Computed values

alpha-CsPbI3 by GGA-PBE => bulk modulus B0 15 GPa [observed: CsPbI3 (orthorhombic Pnma): bulk modulus = 27.7 GPa (298 K, synchrotron XRD)]
hexagonal Ag-In compound AgIn in P-6m2, no. 187, +2% biaxial strain in the (11-20) plane by LDA (VWN) => DOS near EF (about ±0.2 eV) 0.280 states/eV per atom, mean Fermi velocity ⟨vF⟩ 11.79 10⁵ m/s
trigonal lithium manganese nitride (Li2MnN2) in P-3m1, no. 164, -1.5% uniaxial strain along [1-100] by r²SCAN => average strain perpendicular to the loading direction 0.413 %
cubic Sc-Ta-V compound ScTaV4 in F-43m, no. 216 by GGA-PBE => DOS near EF (about ±0.2 eV) 2.317 states/eV per atom
ZrNbCN in R3m, -1% biaxial strain in the (0001) plane by MS2 => DOS near EF (about ±0.2 eV) 0.315 states/eV per atom, mean Fermi velocity ⟨vF⟩ 6.936 10⁵ m/s
rhombohedral SiGe in R-3m, no. 166 by LAK => lowest optical phonon frequency at Γ (imaginary shown as negative) 105.0 1/cm
orthorhombic calcium strontium hafnium oxide (CaSrHf2O6) in Amm2, no. 38 by GGA-PBE => ΔHf -3.3 eV atom⁻¹
tetragonal cadmium nickel oxide (CdNi2O4) in I4_1/amd, no. 141 by GGA-PBEsol => ΔHf -0.9 eV atom⁻¹
trigonal FeNiPBr in P3m1, no. 156 by MACE-MPA-0 (machine-learned potential) => ΔHf -0.2 eV atom⁻¹
rock-salt YSe in Fm-3m, at 1 GPa by PW91 => DOS near EF (about ±0.2 eV) 0.512 states/eV per atom, mean Fermi velocity ⟨vF⟩ 8.223 10⁵ m/s
monoclinic Y2In3BN6 in Cm, no. 8 by GGA-PBE => theoretical lowest direct band-gap energy E_dir 0.475 eV
tetragonal Fe-Co-Pt compound Fe6CoPt in P4/mmm, no. 123, +0.8% biaxial strain in the (100) plane by GGA-PBEsol => volume per atom 12 Å³/atom
NiAs-type TiAs in P63/mmc, +1.6% biaxial strain in the (0001) plane by optB86b-vdW => theoretical bandgap energy 0.0 eV
A15 V3Al by GGA-PBEsol => lattice parameter a 4.751 angstrom, density 5.567 g/cm³, average nearest-neighbor distance 2.446 angstrom [observed: a = 4.829 Å (A15)]
orthorhombic Mg4H7F in Amm2, no. 38 by LDA => theoretical lowest direct band-gap energy E_dir 4.428 eV
WTeSe, isolated sheet, +1.5% biaxial strain in its plane by GGA-PBE => EA 3.7 eV
tetragonal WCrCN in I-4m2, no. 119 by GGA-PBEsol => theoretical bandgap energy 0.0 eV
YCI, isolated sheet, +2.25% uniaxial strain along a shortest lattice vector, other dimensions held by LDA => electron work function 4.7 eV
orthorhombic In2BP2As in Imm2, no. 44 by MACE-MPA-0 (machine-learned potential) => volume per atom 22 Å³/atom
rhombohedral gallium aluminum phosphide (GaAlP2) in R3m, no. 160, +3.6% shear strain between [0001] and [1-100] by GGA-PBEsol => electron band mass 0.27 m_e
monoclinic Co-Fe compound Co3Fe in C2/m, no. 12 by GGA-PBEsol => DOS near EF (about ±0.2 eV) 0.944 states/eV per atom, mean Fermi velocity ⟨vF⟩ 2.958 10⁵ m/s, spin polarization near the Fermi level -56.66 %, largest local magnetic moment (spin contribution) 2.456 μ_B
orthorhombic GeSi7 in Pmm2, no. 25, at 3 GPa by LDA => volume per atom 19 Å³/atom
rhombohedral Ni-Ag-Al compound Ni2AgAl2 in R-3m, no. 166 by PET-OMat-S (machine-learned potential) => volume per atom 14 Å³/atom
cubic cesium zinc chloride (Cs4ZnCl6) in Im-3m, no. 229 by TPSS => theoretical lowest direct band-gap energy E_dir 4.510 eV